First-principles data

The reaction C2H6ClOSi* + H* → C2H7ClOSi at a full inhibitor layer of dichlorodimethylsilane (bound by SiMe2Cl2 + H* → SiC2H6Cl* + HCl; 2.8 per nm²) on amorphous SiO2 with 4.1 OH per nm² (1.45 nm² cell) was studied in transition-state theory on rev-vdW-DF2//r2SCAN+rVV10 (remark: r2SCAN+rVV10 missed its lab check on layers' densities and losses; one patch of a glass that a learned potential made; the loss may only thin the layer; the slab has a lower form), where its log10 of the net rate per site in s⁻¹ at 150 °C, for this reaction in the absence of competing ones equals -7.7, its log10 of the net rate per site in s⁻¹ at 250 °C, for this reaction in the absence of competing ones equals -3.8, its log10 of the net rate per site in s⁻¹ at 350 °C, for this reaction in the absence of competing ones equals -1.2 and its log10 of the net rate per site in s⁻¹ at 450 °C, for this reaction in the absence of competing ones equals 0.7. The reaction [CH3O]* + Ru(EtCp)(dmpd) → dmpd* + [CH3O]Ru(EtCp) (Ru(EtCp)(dmpd) = (2,4-dimethylpentadienyl)(ethylcyclopentadienyl)ruthenium) at a full inhibitor layer of trimethoxy(propyl)silane (bound by Si(nPr)(OMe)3 → SiC5H13O2* + CH3O*; 1.7 per nm²), less one molecule per cell, on bare TiN(100) (1.78 nm² cell, gas at 10 Pa) was studied in transition-state theory on optB88-vdW//r2SCAN+rVV10 (remark: not checked against measurements; from a constrained structure, not a true saddle; its electronic state is in doubt; with estimated vibrations), where its log10 of the net rate per site in s⁻¹ at 150 °C, for this reaction in the absence of competing ones equals -19.0, its log10 of the net rate per site in s⁻¹ at 250 °C, for this reaction in the absence of competing ones equals -15.0 and its log10 of the net rate per site in s⁻¹ at 350 °C, for this reaction in the absence of competing ones equals -12.3. Within transition-state theory on HSE06-D3(BJ)//r2SCAN+rVV10, the reaction O-[C3H9Si]* + WCl5 → O-WCl4* + [C3H9Si]Cl at a full inhibitor layer of (dimethylamino)trimethylsilane (bound by SiMe3(NMe2) + H* → SiC3H9* + C2H7N; 2.7 per nm²), less one molecule per cell, on amorphous Al2O3 with 7.2 OH per nm² (1.11 nm² cell, gas at 10 Pa) (remark: not checked against measurements; one patch of a glass that a learned potential made; the slab has a lower form; with estimated vibrations) is found to have a log10 of the net rate per site in s⁻¹ at 250 °C, for this reaction in the absence of competing ones of -2.4, a log10 of the net rate per site in s⁻¹ at 400 °C, for this reaction in the absence of competing ones of -1.0 and a log10 of the net rate per site in s⁻¹ at 550 °C, for this reaction in the absence of competing ones of -1.0. Within transition-state theory on ωB97M-V//r2SCAN+rVV10, the reaction [C5H7O2]* + HfI4 → I* + [C5H7O2]HfI3* at a full inhibitor layer of acetylacetone (enol) (bound by Hacac + OH* → C5H7O2* + H2O; 3.3 per nm²), less one molecule per cell, on amorphous HfO2 with 6.7 OH per nm² (1.19 nm² cell, gas at 10 Pa) (remark: not checked against measurements; from a constrained structure, not a true saddle; one patch of a glass that a learned potential made; the constraint may raise the top; the product can fall back, so it assumes a further step that takes 1 s; with estimated vibrations) is found to have a log10 of the net rate per site in s⁻¹ at 150 °C, for this reaction in the absence of competing ones of -20.0, a log10 of the net rate per site in s⁻¹ at 250 °C, for this reaction in the absence of competing ones of -16.2 and a log10 of the net rate per site in s⁻¹ at 350 °C, for this reaction in the absence of competing ones of -13.7. The reaction HfCl4 → HfCl3* + Cl* at a full inhibitor layer of ethanol (bound by EtOH → C2H5O* + ½ H2; 4.7 per nm²), less one molecule per cell, on clean copper (111) surface (1.48 nm² surface unit cell, gas-phase pressure of 10 Pa) was studied in transition-state theory on r2SCAN+rVV10 (remark: not checked against measurements; includes a rearrangement of the surface; the inhibitors move aside, over an unknown barrier; the product can fall back, so it assumes a further step that takes 1 s; with estimated vibrations), where its log10 of the net rate per site in s⁻¹ at 150 °C, for this reaction in the absence of competing ones equals -2.7, its log10 of the net rate per site in s⁻¹ at 250 °C, for this reaction in the absence of competing ones equals -2.0 and its log10 of the net rate per site in s⁻¹ at 350 °C, for this reaction in the absence of competing ones equals -1.5. Within transition-state theory on HSE06-D3(BJ)//r2SCAN+rVV10, the reaction N-H* + Ru(dmpd)2 → N-Ru(dmpd)* + Hdmpd (Ru(dmpd)2 = bis(2,4-dimethylpentadienyl)ruthenium) on amorphous Si3N4 with 4.3 NH2 and 4.3 NH per nm² (1.16 nm² cell, gas at 10 Pa) (remark: r2SCAN+rVV10 missed its lab check on sticking probabilities; its edge-sharing tetrahedra may be unusually reactive; one patch of a glass that a learned potential made; the slab has a lower form) is found to have a log10 of the net rate per site in s⁻¹ at 150 °C, for this reaction in the absence of competing ones of -7.0, a log10 of the net rate per site in s⁻¹ at 250 °C, for this reaction in the absence of competing ones of -4.9, a log10 of the net rate per site in s⁻¹ at 350 °C, for this reaction in the absence of competing ones of -4.2 and a log10 of the net rate per site in s⁻¹ at 450 °C, for this reaction in the absence of competing ones of -3.8. The reaction Zr(NMe2)4 → C8H23N4Zr* + H* (by C-H scission; Zr(NMe2)4 = tetrakis(dimethylamido)zirconium) at a full inhibitor layer of acetic acid (bound by AcOH → C2H3O2* + ½ H2; 7.4 per nm²) on clean tungsten (110) surface (1.48 nm² surface unit cell, gas-phase pressure of 10 Pa) was studied in transition-state theory on rev-vdW-DF2//r2SCAN+rVV10 (remark: not checked against measurements; assumes that the H is carried off; the inhibitors move aside, over an unknown barrier; with estimated vibrations), where its log10 of the net rate per site in s⁻¹ at 150 °C, for this reaction in the absence of competing ones equals -34.2, its log10 of the net rate per site in s⁻¹ at 250 °C, for this reaction in the absence of competing ones equals -29.0 and its log10 of the net rate per site in s⁻¹ at 350 °C, for this reaction in the absence of competing ones equals -25.5. The reaction Ru(EtCp)2 → C14H17Ru* + H* (by C-H scission; Ru(EtCp)2 = bis(ethylcyclopentadienyl)ruthenium) at a full inhibitor layer of butanoic acid (bound by nPrCOOH → C4H7O2* + ½ H2; 6.3 per nm²) on clean ruthenium (0001) surface (1.57 nm² surface unit cell, gas-phase pressure of 10 Pa) was studied in transition-state theory on r2SCAN+rVV10 (remark: not checked against measurements; a structure isn't fully relaxed; from a constrained structure, not a true saddle; the final products' energy is unknown; the inhibitors move aside, over an unknown barrier; with estimated vibrations), where its log10 of the net rate per site in s⁻¹ at 150 °C, for this reaction in the absence of competing ones equals -43.3, its log10 of the net rate per site in s⁻¹ at 250 °C, for this reaction in the absence of competing ones equals -35.4 and its log10 of the net rate per site in s⁻¹ at 350 °C, for this reaction in the absence of competing ones equals -29.9. Within transition-state theory on optB88-vdW//r2SCAN+rVV10, the reaction MoO2Cl2 → MoO2Cl* + Cl* at a full inhibitor layer of HCOOH (bound by HCOOH → CHO2* + ½ H2; 7.2 per nm²) on clean molybdenum (110) surface (1.54 nm² surface unit cell, gas-phase pressure of 10 Pa) (remark: not checked against measurements; the adsorbed precursor is ionized, so this holds only at about one per cell; the product can fall back, so it assumes a further step that takes 1 s; the top may be a constrained point on the way into the layer; with estimated vibrations) is found to have a log10 of the net rate per site in s⁻¹ at 250 °C, for this reaction in the absence of competing ones of -19.3, a log10 of the net rate per site in s⁻¹ at 400 °C, for this reaction in the absence of competing ones of -18.2 and a log10 of the net rate per site in s⁻¹ at 550 °C, for this reaction in the absence of competing ones of -17.5. Within transition-state theory on rev-vdW-DF2//r2SCAN+rVV10, the reaction O-H* + MoCl5 → O-MoCl4* + HCl at a full inhibitor layer of bis(dimethylamino)dimethylsilane (bound by SiMe2(NMe2)2 + 2 H* → SiC4H13N* + C2H7N; 2.0 per nm²), less one molecule per cell, on amorphous WO3 with 4.1 OH per nm² (a model of tungsten's native oxide) (1.46 nm² cell, gas at 10 Pa) (remark: not checked against measurements; a product has no bond to the surface, and might desorb; a structure isn't fully relaxed; a surface atom is drawn up, over an unknown barrier; from a constrained structure, not a true saddle; one patch of a glass that a learned potential made; with estimated vibrations) is found to have a log10 of the net rate per site in s⁻¹ at 250 °C, for this reaction in the absence of competing ones of 4.1, a log10 of the net rate per site in s⁻¹ at 400 °C, for this reaction in the absence of competing ones of 4.1 and a log10 of the net rate per site in s⁻¹ at 550 °C, for this reaction in the absence of competing ones of 4.0. The reaction O-H* + RuCp2 → O-Ru(C5H5)* + CpH (RuCp2 = bis(cyclopentadienyl)ruthenium) on amorphous Ta2O5 surface with an OH density of 4.7 nm⁻² (1.27 nm² surface unit cell, gas-phase pressure of 10 Pa) was studied in transition-state theory on optB88-vdW//r2SCAN+rVV10 (remark: r2SCAN+rVV10 missed its lab check on sticking probabilities; one patch of a glass that a learned potential made; the slab has a lower form), where its log10 of the net rate per site in s⁻¹ at 150 °C, for this reaction in the absence of competing ones equals -8.1, its log10 of the net rate per site in s⁻¹ at 250 °C, for this reaction in the absence of competing ones equals -5.2, its log10 of the net rate per site in s⁻¹ at 350 °C, for this reaction in the absence of competing ones equals -3.6 and its log10 of the net rate per site in s⁻¹ at 450 °C, for this reaction in the absence of competing ones equals -2.6. Within transition-state theory on optB88-vdW//r2SCAN+rVV10, the reaction Si-H* + HfCl4 → Si-HfCl3* + HCl on Si(100)-(2×1):H with one H per dimer atom (1.18 nm² surface unit cell, gas-phase pressure of 10 Pa) (remark: r2SCAN+rVV10 missed its lab check on sticking probabilities; with estimated vibrations) is found to have a log10 of the net rate per site in s⁻¹ at 150 °C, for this reaction in the absence of competing ones of -14.8, a log10 of the net rate per site in s⁻¹ at 250 °C, for this reaction in the absence of competing ones of -12.0, a log10 of the net rate per site in s⁻¹ at 350 °C, for this reaction in the absence of competing ones of -10.2 and a log10 of the net rate per site in s⁻¹ at 450 °C, for this reaction in the absence of competing ones of -8.8.